monoclinic MgPt3O6 (magnesium platinum oxide) (C2/m, no. 12) by harmonic phonons in HSE06 (as a correction to r2SCAN's) → average phonon frequency (HSE06) 400 cm-1, HSE06 zero-point energy 74.5 meV per atom, lowest phonon frequency at cell-doubling wavevectors (HSE06, negative if imaginary) 42 cm-1, phonon ω_max (HSE06) 684 cm-1, HSE06 rms displacement of Mg along one axis at 0 K 0.0499 Å, HSE06 mean force constant of Mg 191 N/m
monoclinic SrCd3O4 (strontium cadmium oxide) (P2/c, no. 13) by harmonic phonons in HSE06 (as a correction to r2SCAN's) → average phonon frequency (HSE06) 228 cm-1, HSE06 zero-point energy 42.4 meV per atom, lowest phonon frequency at cell-doubling wavevectors (HSE06, negative if imaginary) 57 cm-1, phonon ω_max (HSE06) 487 cm-1, HSE06 rms displacement of Sr along one axis at 0 K 0.0379 Å, HSE06 mean force constant of Sr 144 N/m
Cu2ZnGeTeS3 (Cm) by harmonic phonons in HSE06 (as a correction to r2SCAN's) → average phonon frequency (HSE06) 186 cm-1, HSE06 zero-point energy 34.6 meV per atom, lowest phonon frequency at cell-doubling wavevectors (HSE06, negative if imaginary) 51 cm-1, phonon ω_max (HSE06) 384 cm-1, HSE06 mean force constant of Cu 60 N/m, Cu phonon band center from HSE06 114 cm-1
tetragonal Mg2VO4 (magnesium vanadium oxide) (I41/amd, no. 141) by harmonic phonons in HSE06 (with PBEsol+U's Born charges) → average phonon frequency (HSE06) 402 cm-1, HSE06 zero-point energy 74.8 meV per atom, lowest phonon frequency at cell-doubling wavevectors (HSE06, negative if imaginary) 97 cm-1, phonon ω_max (HSE06) 838 cm-1, HSE06 rms displacement of V along one axis at 0 K 0.0371 Å, HSE06 mean force constant of V 479 N/m
monoclinic Sr2TmTaO6 (strontium thulium tantalum oxide) (P21/c, no. 14) by harmonic phonons in HSE06 (as a correction to r2SCAN's) → average phonon frequency (HSE06) 299 cm-1, HSE06 zero-point energy 55.6 meV per atom, lowest phonon frequency at cell-doubling wavevectors (HSE06, negative if imaginary) 59 cm-1, highest phonon wavenumber from the HSE06 hybrid functional 821 cm-1
tetragonal KCuS2 (potassium copper sulfide) (P4/mbm, no. 127) by harmonic phonons in HSE06 (as a correction to r2SCAN's) → average phonon frequency (HSE06) 189 cm-1, HSE06 zero-point energy 35.2 meV per atom, lowest phonon frequency at cell-doubling wavevectors (HSE06, negative if imaginary) 29 cm-1, phonon ω_max (HSE06) 403 cm-1, HSE06 rms displacement of Cu along one axis at 0 K 0.0477 Å, HSE06 mean force constant of Cu 222 N/m
monoclinic SrRh2O4 (strontium rhodium oxide) (P2/c, no. 13) by harmonic phonons in HSE06 (as a correction to r2SCAN's) → average phonon frequency (HSE06) 374 cm-1, HSE06 zero-point energy 69.6 meV per atom, lowest phonon frequency at cell-doubling wavevectors (HSE06, negative if imaginary) 26 cm-1, phonon ω_max (HSE06) 678 cm-1, HSE06 mean force constant of Sr 116 N/m, Sr phonon band center from HSE06 136 cm-1